Manganese incorporated on the hafnium sublattice (MnHf) in monoclinic hafnia (net spin 4 μB at charge +1 and 3 μB at charge 0) was studied in HSE06 hybrid DFT (remark: the spin is unsure), where its mass-weighted displacement ΔQ between the charge states (+1/0) equals 2.84 amu^½ Å and its largest displacement of an atom between the charge states (+1/0) equals 0.16 Å. Within HSE06 on r²SCAN geometries, a Ga atom (bonded to 4 O; to 5 O without the defect; 1.75 Å from the defect) at an O vacancy (charge 0; the missing O was bonded to 2 In and 2 Ga; nearest metals Ga at 1.8 Å, In at 1.8 Å, Ga at 2.2 Å, In at 2.8 Å and Ga at 3.5 Å) in a-InGaO (In:Ga = 1:2) (remark: such values missed their lab check; a learned potential made the glass; includes a lasting rearrangement of the glass) is found to have a quadrupole coupling C_Q of ⁷¹Ga of -15.9 MHz.